{"formula": "tetragonal Ca1 Rh3 Y2", "sg": "P4/mmm", "xc": "r2SCAN", "Ca 3d contribution to N(EF) in states per eV per Ca atom": 0.19, "Y 4d contribution to N(EF) in states per eV per Y atom": 0.32, "Rh 4d contribution to N(EF) in states per eV per Rh atom": 0.30}
{"formula": "tetragonal Ba2 Pd1 Pt4 Sn3", "sg": "P-4m2", "xc": "r2SCAN", "Ba 5d contribution to N(EF) in states per eV per Ba atom": 0.43, "Pd 4d contribution to N(EF) in states per eV per Pd atom": 0.50, "Pt 5d contribution to N(EF) in states per eV per Pt atom": 0.35, "Sn 5s contribution to N(EF) in states per eV per Sn atom": 0.066, "Sn 5p contribution to N(EF) in states per eV per Sn atom": 0.56}
{"formula": "monoclinic La4 S1 Sb1 Te2", "sg": "P2/m", "xc": "r²SCAN+rVV10", "S 3p contribution to N(EF) in states per eV per S atom": 0.034}
{"formula": "tetragonal As4 Ba2 Mn1 Pd3", "sg": "P-4m2", "xc": "r2SCAN", "Ba 5d contribution to N(EF) in states per eV per Ba atom": 0.24, "Mn 3d contribution to N(EF) in states per eV per Mn atom": 0.29, "Pd 4d contribution to N(EF) in states per eV per Pd atom": 0.36, "As 4s contribution to N(EF) in states per eV per As atom": 0.027, "As 4p contribution to N(EF) in states per eV per As atom": 0.45}
{"formula": "AgZn3Al", "sg": "Cm", "xc": "r2SCAN", "Ag 4d contribution to N(EF) in states per eV per Ag atom": 0.046, "Zn 3d contribution to N(EF) in states per eV per Zn atom": 0.009, "Al 3p contribution to N(EF) in states per eV per Al atom": 0.32}
{"formula": "cubic Au2 Mg1 Zn1", "sg": "Fm-3m", "xc": "r2SCAN", "Au 5d contribution to N(EF) in states per eV per Au atom": 0.047, "Zn 3d contribution to N(EF) in states per eV per Zn atom": 0.004}
{"formula": "tetragonal O1 Pt2 Zr4", "sg": "I4/mmm", "xc": "r2SCAN", "Zr 4d contribution to N(EF) in states per eV per Zr atom": 0.52, "Pt 5d contribution to N(EF) in states per eV per Pt atom": 0.10, "O 2p contribution to N(EF) in states per eV per O atom": 0.016}
{"formula": "monoclinic Ca2 Mg1 Pt2 Sn3", "sg": "Cm", "xc": "r2SCAN", "Ca 3d contribution to N(EF) in states per eV per Ca atom": 0.37, "Pt 5d contribution to N(EF) in states per eV per Pt atom": 0.16, "Sn 5s contribution to N(EF) in states per eV per Sn atom": 0.040, "Sn 5p contribution to N(EF) in states per eV per Sn atom": 0.39}
{"formula": "hexagonal Cu6 Hf2 Zr1", "sg": "P6/mmm", "xc": "r2SCAN", "Hf 5d contribution to N(EF) in states per eV per Hf atom": 0.79, "Zr 4d contribution to N(EF) in states per eV per Zr atom": 0.82, "Cu 3d contribution to N(EF) in states per eV per Cu atom": 0.072}
{"formula": "monoclinic Nb8 Ta1 Ti2", "sg": "C2/m", "xc": "r2SCAN", "Ti 3d contribution to N(EF) in states per eV per Ti atom": 1.65, "Ta 5d contribution to N(EF) in states per eV per Ta atom": 0.96, "Nb 4d contribution to N(EF) in states per eV per Nb atom": 1.17}
{"formula": "orthorhombic Ca3 Ga9 Ru2", "sg": "Immm", "xc": "r2SCAN", "Ca 3d contribution to N(EF) in states per eV per Ca atom": 0.38, "Ru 4d contribution to N(EF) in states per eV per Ru atom": 1.19, "Ga 4s contribution to N(EF) in states per eV per Ga atom": 0.039, "Ga 4p contribution to N(EF) in states per eV per Ga atom": 0.34}
{"formula": "orthorhombic Ni5 Pd1 Sc6", "sg": "Cmmm", "xc": "r2SCAN", "Sc 3d contribution to N(EF) in states per eV per Sc atom": 0.55, "Ni 3d contribution to N(EF) in states per eV per Ni atom": 0.46, "Pd 4d contribution to N(EF) in states per eV per Pd atom": 0.17}
{"formula": "monoclinic Au2 Ca2 Mg3", "sg": "C2/m", "xc": "r2SCAN", "Ca 3d contribution to N(EF) in states per eV per Ca atom": 0.46, "Au 5d contribution to N(EF) in states per eV per Au atom": 0.033}
{"formula": "orthorhombic Ag4 La1 Y1", "sg": "Cmmm", "xc": "r2SCAN", "La 5d contribution to N(EF) in states per eV per La atom": 0.84, "La 4f contribution to N(EF) in states per eV per La atom": 0.087, "Y 4d contribution to N(EF) in states per eV per Y atom": 0.71, "Ag 4d contribution to N(EF) in states per eV per Ag atom": 0.028}
{"formula": "orthorhombic La2 Ni3 Si6", "sg": "Cmmm", "xc": "r2SCAN", "La 5d contribution to N(EF) in states per eV per La atom": 0.37, "La 4f contribution to N(EF) in states per eV per La atom": 0.061, "Ni 3d contribution to N(EF) in states per eV per Ni atom": 0.29, "Si 3p contribution to N(EF) in states per eV per Si atom": 0.15}
{"formula": "rhombohedral Ag9 Ca2 La1", "sg": "R-3m", "xc": "r2SCAN", "Ca 3d contribution to N(EF) in states per eV per Ca atom": 0.56, "La 5d contribution to N(EF) in states per eV per La atom": 1.66, "La 4f contribution to N(EF) in states per eV per La atom": 0.16, "Ag 4d contribution to N(EF) in states per eV per Ag atom": 0.053}